Simulation summary

NbP (niobium phosphide) (Pnma, #62) | GGA-PBEsol | DOS within ~0.2 eV of EF: 0.378 states/eV per atom
Cr2AlNbSe6 (chromium aluminum niobium selenide) (R3, #146) | GGA-PBEsol | DOS within ~0.2 eV of EF: 0.319 states/eV per atom | spin polarization ratio near the Fermi energy: -52.19 % | largest on-site spin moment: 2.663 Bohr magnetons
Ag5CuSn2 intermetallic (Pm, #6), -3.6% strain along [001], no Poisson relaxation | PBE+D3 | DOS within ~0.2 eV of EF: 0.255 states/eV per atom
B2 AuLu, (001) in-plane biaxial strain of +2% | LAK (remark: doubtful: the k-mesh, or the interpolation on it, may be too coarse) | DOS within ~0.2 eV of EF: 0.472 states/eV per atom
B2GaN2Sb (Cm, #8), under 4 GPa pressure | r²SCAN | DOS within ~0.2 eV of EF: 0.302 states/eV per atom
Fe2PtPd (I4/mmm) | GGA-PBE | DOS within ~0.2 eV of EF: 0.621 states/eV per atom | average vF: 4.537 10⁵ m/s | spin polarization ratio near the Fermi energy: -44.87 % | largest on-site spin moment: 2.925 Bohr magnetons
Pb2Pt3STe (R3m, #160), -1% [0001] uniaxial strain | GGA-PBE (remark: doubtful) | DOS within ~0.2 eV of EF: 0.266 states/eV per atom
NbSSe (P-6m2, #187) | r2SCAN+rVV10 | DOS within ~0.2 eV of EF: 0.867 states/eV per atom